Computed values

TaI3Cl2 in P-1; r2SCAN+rVV10; calculated density 5.00 g/cm3; energy relative to the most stable decomposition products 19 meV atom⁻¹; energy of cohesion 3.51 eV/atom
Rb2O in P4/nmm; DFT-r2SCAN; calculated density 4.15 g/cm3; energy relative to the most stable decomposition products 49 meV atom⁻¹; energy of cohesion 2.46 eV/atom; vs measured: Rb2O (Fm-3m): density = 4 g/cm³, cohesive energy = 2.599 eV per atom (experimental atomization energy per formula unit)
Zr2Pd3CuIn2 in R3m; DFT-r2SCAN; calculated density 9.44 g/cm3; energy of cohesion 4.68 eV/atom; N(EF) 0.59 per eV per atom
wurtzite-stannite Cu2MnGeS4; DFT-r2SCAN; calculated density 4.18 g/cm3; energy relative to the most stable decomposition products 0 meV atom⁻¹; energy of cohesion 3.93 eV/atom; vs measured: density = 4.11 g/cm³ (orthorhombic, X-ray density)
Mn4Rh3Te4 in P-43m; r2SCAN+rVV10; calculated density 7.79 g/cm3; energy relative to the most stable decomposition products 51 meV atom⁻¹; energy of cohesion 4.19 eV/atom; N(EF) 0.37 per eV per atom
Ba3SrCuO5 in Cmcm; DFT-r2SCAN; calculated density 5.74 g/cm3; energy relative to the most stable decomposition products 41 meV atom⁻¹; energy of cohesion 5.02 eV/atom
ZnBeS2 in R3m; DFT-r2SCAN; calculated density 3.39 g/cm3; energy relative to the most stable decomposition products 51 meV atom⁻¹; energy of cohesion 3.85 eV/atom
Ni5SnTe2 in I4/mmm; DFT-PBE; calculated density 7.74 g/cm3; energy relative to the most stable decomposition products -33 meV atom⁻¹; energy of cohesion 4.19 eV/atom; N(EF) 0.64 per eV per atom